Simulation summary

rock-salt HfN (Fm-3m)
functional: PBE
remark: without LO-TO splitting
top optical phonon: 487 cm⁻¹

MgBi2 (P6/mmm, no. 191)
functional: SevenNet-l3i5 (machine-learned potential)
remark: without LO-TO splitting
top optical phonon: 43 cm⁻¹

WSi (P-6m2, no. 187)
functional: PBEsol
remark: without LO-TO splitting
top optical phonon: 412 cm⁻¹

ordered In0.375Al0.625Sb (Cm, no. 8)
functional: PET-OMat-S (machine-learned potential)
remark: without LO-TO splitting
top optical phonon: 307 cm⁻¹